Simulation summary

* Bi₃InTe₄(100) slab (space group I4/mmm), slab thickness = 16.0 Å: PBEsol (remark: doubtful) average DOS within approximately ±0.2 eV of the Fermi level 0.542 states/eV per atom
* Al₄ZnNi(110) slab (space group I4₁/amd), slab thickness = 8.2 Å: BEEF-vdW average DOS within approximately ±0.2 eV of the Fermi level 0.446 states/eV per atom
* PdPtSc₂, (110) thin film, approximately 9 Å thick: r²SCAN (remark: doubtful) average DOS within approximately ±0.2 eV of the Fermi level 0.562 states/eV per atom
* Fe2PtAu, (110) film, about 8 Å thick, with Ag for the outermost Au: v2-sregTM average DOS within approximately ±0.2 eV of the Fermi level 0.704 states/eV per atom, spin polarization near EF -55.03 %, max. atomic spin moment ms 3.084 μ_B
* Sn₄Rh(110) slab (space group Ccce), slab thickness = 8.3 Å: PBEsol average DOS within approximately ±0.2 eV of the Fermi level 0.518 states/eV per atom
* Ir₅Ta(010) slab (space group Cmmm), slab thickness = 17.4 Å: vdW-DF2 average DOS within approximately ±0.2 eV of the Fermi level 0.913 states/eV per atom
* NiPdF₂(112̄0) slab (space group R3̄m), slab thickness = 7.1 Å: BLYP average DOS within approximately ±0.2 eV of the Fermi level 0.890 states/eV per atom, spin polarization near EF -38.16 %, max. atomic spin moment ms 1.507 μ_B
* ordered Sr₀.₅Ca₀.₅AuSn (space group P3̄m1): r²SCAN average DOS within approximately ±0.2 eV of the Fermi level 0.285 states/eV per atom
* Al₄CuCo₃(110) slab (space group P4/mmm), slab thickness = 10.0 Å: HSE06 average DOS within approximately ±0.2 eV of the Fermi level 0.265 states/eV per atom
* WVNb₂C₃(112̄0) slab (space group R3m), slab thickness = 4.6 Å: r²SCAN+SOC average DOS within approximately ±0.2 eV of the Fermi level 0.690 states/eV per atom
* InBaAs(001) slab (space group Pnma), slab thickness = 9.5 Å: HSE06 average DOS within approximately ±0.2 eV of the Fermi level 0.180 states/eV per atom
* Zn₂Pd₃Pt₂(100) slab (space group C2/m), slab thickness = 8.7 Å: mBEEF average DOS within approximately ±0.2 eV of the Fermi level 0.808 states/eV per atom
* InMg₅(100) slab (space group Amm2), slab thickness = 6.5 Å: HSE06 average DOS within approximately ±0.2 eV of the Fermi level 0.439 states/eV per atom
* WO₂(111) slab (space group Fm3̄m), slab thickness = 14.1 Å: PBEsol average DOS within approximately ±0.2 eV of the Fermi level 1.202 states/eV per atom
* FeVTa₂(110) slab (space group Fm3̄m), slab thickness = 4.3 Å: HISS average DOS within approximately ±0.2 eV of the Fermi level 0.520 states/eV per atom
* In₄MgCa₃(110) slab (space group P4/mmm), slab thickness = 7.9 Å: PBEsol (remark: doubtful: the cell's symmetry or starting geometry may have kept it from a lower structure) average DOS within approximately ±0.2 eV of the Fermi level 0.605 states/eV per atom